With r2SCAN+rVV10, we obtain for a short-circuited W(110)/ZrO2(001)/W(110) capacitor with a polar Pca2_1 film (8 cation planes thick, bcc W strained to fit the film, abrupt single-domain model, polarization counted from cubic fluorite, polarized from bottom to top, with one O moved from the film's outermost layer into the electrode at the top interface, one per 80 Å², neutral cell) (remark: this method missed its lab check) a ΔE for O transfer (film → electrode) of 3.17 eV.
Calculations on a short-circuited Cu(111)/Hf0.5Zr0.5O2(001)/Cu(111) capacitor with a polar Pca2_1 film (8 cation planes thick, ordered alloy, fcc Cu strained to fit the film, abrupt single-domain model, polarization counted from cubic fluorite, polarized from bottom to top, with one O moved from the film's outermost layer into the electrode at the top interface, one per 79 Å², neutral cell) with r2SCAN+rVV10 (remark: this method missed its lab check) yield a ΔE for O transfer (film → electrode) of 4.03 eV.
Calculations on a shorted capacitor of polar (Pca21) Hf0.5Zr0.5O2 (001) between IrAl(110) electrodes (8 cation planes thick, ordered alloy, CsCl-type IrAl strained to fit the film, abrupt single-domain model, polarization counted from cubic fluorite, polarized from bottom to top, with one O moved from the film's outermost layer into the electrode at the top interface, one per 79 Å², neutral cell) with PBEsol with a finer k-mesh on r2SCAN+rVV10 geometries (remark: the same calculation in r2SCAN+rVV10 missed its lab check; an electrode reconstructed; the defect may be spread over several sites) yield a ΔE for O transfer (film → electrode) of 3.31 eV.
With LDA on r2SCAN+rVV10 geometries, we obtain for a Pca2_1 HfO2(001) ferroelectric capacitor with RhAl(110) top and bottom electrodes in short circuit (8 cation planes thick, CsCl-type RhAl strained to fit the film, abrupt single-domain model, polarization counted from cubic fluorite, polarized from bottom to top, with one O moved from the film's outermost layer into the electrode at the top interface, one per 79 Å², neutral cell) (remark: the same calculation in r2SCAN+rVV10 missed its lab check; an electrode reconstructed) a ΔE for O transfer (film → electrode) of 2.69 eV.